Simulation summary

Compound  Space group  System  Functional  Result
ZnGa<sub>3</sub>Ge<sub>2</sub>Te<sub>2</sub>  C2  spin-orbit: if heavy  Eliashberg theory (on r2SCAN's linear response, with PBEsol's spin-orbit correction)  isotropic Eliashberg T<sub>c</sub> 1.0 K; anisotropic Eliashberg T<sub>c</sub> (r2SCAN, with any spin-orbit correction) 1.0 K; λ 0.53; logarithmic moment ω<sub>log</sub> of the Eliashberg spectral function at the r2SCAN level, after any spin-orbit correction 10.6 meV; electronic heat capacity coefficient calculated with r2SCAN, after any correction for spin-orbit interaction 11.16 mJ/(mol K²); intrinsic London penetration depth from r²SCAN, with any correction for spin-orbit coupling 85 nm
Li<sub>3</sub>PtGe<sub>3</sub>  P-4m2  -  isotropic Eliashberg theory in PBEsol  isotropic Eliashberg T<sub>c</sub> 0.0 K
ordered Ba<sub>0.5</sub>Ca<sub>0.5</sub>Al<sub>4</sub>  P4/mmm  spin-orbit: if heavy  isotropic Eliashberg theory in r2SCAN  isotropic Eliashberg T<sub>c</sub> 0.1 K
Nb<sub>3</sub>As<sub>2</sub>Te<sub>2</sub>  P-3m1  -  isotropic Eliashberg theory in r2SCAN  isotropic Eliashberg T<sub>c</sub> 4.7 K
HfZr5N6  C2/m  -  isotropic Eliashberg theory in r2SCAN  isotropic Eliashberg T<sub>c</sub> 12.5 K
ScNb<sub>4</sub>B<sub>6</sub>P<sub>2</sub>  P-6m2  spin-orbit: if heavy  isotropic Eliashberg theory in r2SCAN  isotropic Eliashberg T<sub>c</sub> 0.0 K
ScNi2Si  P63/mmc  -  isotropic Eliashberg theory in r2SCAN  isotropic Eliashberg T<sub>c</sub> 0.0 K
ordered Sr<sub>0.25</sub>Ca<sub>0.75</sub>AlSi  P-6m2  -  isotropic Eliashberg theory in PBEsol  isotropic Eliashberg T<sub>c</sub> 8.4 K